Calculated properties

Within r2SCAN, substitutional Si on the Ge site (SiGe) in α-quartz GeO2 is found to have a net atomic charge of Si from Bader analysis, defect charge state 0 of 3.34 e. Within r2SCAN+rVV10, the reaction Si (adatom) + Al (top layer) → Si (top layer) + Al (adatom) (incorporation of an adatom) on unpassivated clean AlN(10-10) surface (1.23 nm² supercell) is found to have a Bader charge of the Si atom (as an adatom) of 0.39 e and a Bader charge of the Si atom (in the top layer) of 1.98 e. Within r2SCAN+rVV10, the reaction Si (adatom) + Al (top layer) → Si (top layer) + Al (adatom) (incorporation of an adatom) on clean AlAs(110) (1.36 nm² cell) is found to have a Bader charge of the Si atom (as an adatom) of -0.40 e and a Bader charge of the Si atom (in the top layer) of 0.37 e. Substitutional Si on the O site (SiO) in cubic perovskite SrTiO3 was studied in r2SCAN (remark: the perfect host is probably unstable at 0 K), where its net atomic charge of Si from Bader analysis, defect charge state +6 equals 3.24 e, its net atomic charge of Si from Bader analysis, defect charge state +4 equals 1.93 e and its net atomic charge of Si from Bader analysis, defect charge state +2 equals 0.99 e. Within r2SCAN+rVV10, a top Si atom (originally bonded to 3 N and 1 F) carrying 1 NMe2 (the surface has 1 F fewer) on β-Si3N4(0001) with F and NH coverages of 6.0 and 6.0 nm⁻², respectively (1.50 nm² supercell) is found to have a Si Bader charge of 3.22 e, a total Bader charge of the ligands of -0.78 e, an outward relaxation of the Si atom of 0.10 Å, a shortest surface bond of the Si atom of 1.71 Å and a number of remaining Si–surface bonds of 3. Substitutional Si on the O site (SiO) in cubic CeO2 was studied in r2SCAN, where its net atomic charge of Si from Bader analysis, defect charge state +6 equals 3.30 e. A Si interstitial (Si_i) in cuprite Cu2O was studied in r2SCAN, where its net atomic charge of Si from Bader analysis, defect charge state +2 equals 1.06 e, its net atomic charge of Si from Bader analysis, defect charge state +1 equals 0.97 e, its net atomic charge of Si from Bader analysis, defect charge state 0 equals 0.98 e and its net atomic charge of Si from Bader analysis, defect charge state -1 equals 1.02 e. Within r2SCAN, substitutional Si on the O site (SiO) in α-Ga2O3 (remark: may be far off, from a poor partition) is found to have a net atomic charge of Si from Bader analysis, defect charge state +6 of 3.32 e, a net atomic charge of Si from Bader analysis, defect charge state +4 of 2.93 e, a net atomic charge of Si from Bader analysis, defect charge state +2 of 1.43 e, a net atomic charge of Si from Bader analysis, defect charge state 0 of 0.95 e and a net atomic charge of Si from Bader analysis, defect charge state -2 of 0.66 e. Interstitial Si in 2H-MoTe2 (P63/mmc) was studied in r2SCAN+rVV10, where its net atomic charge of Si from Bader analysis, defect charge state +1 equals 0.59 e and its net atomic charge of Si from Bader analysis, defect charge state 0 equals 0.71 e. Within r2SCAN, substitutional Si on the Ti site (SiTi) in rutile TiO2 is found to have a net atomic charge of Si from Bader analysis, defect charge state +2 of 3.34 e and a net atomic charge of Si from Bader analysis, defect charge state 0 of 3.32 e. A top Si atom (originally bonded to 3 O and 1 F) carrying 1 Me2amd (the surface has 1 F fewer; Me2amd = N,N'-dimethylacetamidinate) on a-SiO2 with an areal fluorine density of 4.1×10¹⁴ cm⁻² (1.45 nm² supercell) was studied in r2SCAN+rVV10 (remark: a state may be metastable; one patch of a glass that a learned potential made), where its Si Bader charge equals 3.32 e, its total Bader charge of the ligands equals -0.73 e, its outward relaxation of the Si atom equals 0.03 Å, its shortest surface bond of the Si atom equals 1.64 Å and its number of remaining Si–surface bonds equals 3. Within r2SCAN, substitutional Si on the O site (SiO) in ferroelectric orthorhombic HfO2 (site 4a, local environment Hf: 3, O: 1, mean bond length at the site 2.21 Å) is found to have a net atomic charge of Si from Bader analysis, defect charge state +6 of 3.32 e, a net atomic charge of Si from Bader analysis, defect charge state +2 of 0.71 e, a net atomic charge of Si from Bader analysis, defect charge state +1 of 0.33 e, a net atomic charge of Si from Bader analysis, defect charge state 0 of -0.30 e and a net atomic charge of Si from Bader analysis, defect charge state -2 of -1.25 e.